Simulation summary

AMSET without the carriers' screening of phonons (r²SCAN's bands fitted to HSE06's, with spin-orbit coupling) predicts that ordered CdTe0.5Se0.25S0.25 (I-42m, #121) has an n-type carrier mobility at 900 K computed with AMSET of 97 cm2/V·s, a maximum n-type power factor at 900 K (AMSET) of 4.7 μW/(cm K²), an AMSET-predicted Seebeck coefficient α at 900 K for 10¹⁹ cm⁻³ electron doping of -188 uV/K, a ZT at optimal n-type doping (T = 900 K, assumed κL) of 0.33, an AMSET-calculated n-type mobility at 900 K along the axis with the second-highest mobility of 93 cm2/V·s and a polar optical phonon scattering rate of electrons in the pure crystal at 900 K of 114.1 per ps.
r²SCAN+U, with HSE06's ε∞ gives NiGeO3 (R-3, #148) a highest zone-centre phonon wavenumber with the longitudinal-optical (LO) correction of 728 cm⁻¹.